DFT results

| compound | symmetry | system | theory | remark | conduction band minimum below the vacuum level [eV] |
|---|---|---|---|---|---|
| In₃Se₂S | Cm | 2D sheet, 1L | optB88-vdW | doubtful | 4.59 |